Computed values

At the PBEsol ΔSCF on r2SCAN geometries level, a pair made of a Si-on-C antisite and a Ti dopant on a Si site in 4H-SiC (P63mc, no. 186) (4H polytype, charge 0, on the C site with 4 Si at 1.89 Å and the Si site with 4 C at 1.88 to 1.89 Å, atom: Ti with 4 C at 1.99 to 2.33 Å and 4 Si at 2.35 to 2.64 Å, part of the defect) (remark: such values missed their lab check, which had only other elements) shows a core-level Ti 2p binding-energy shift (relative to Ti on Si's site at charge 0) of -0.83 eV.
According to r2SCAN ΔSCF, a pair made of a Ga dopant on a Ti site and the H interstitial in rutile TiO2 (charge 0, atom: Ti with 6 O at 1.85 to 2.13 Å and 1 H at 2.37 Å, 2.4 Å from the defect) (remark: such values missed their lab check, which had only other elements) has a core-level Ti 2p binding-energy shift (relative to the perfect crystal) of -0.15 eV, an initial-state part of the Ti 2p shift (relative to the perfect crystal) of -0.22 eV and a final-state (screening) part of the Ti 2p shift (relative to the perfect crystal) of 0.07 eV.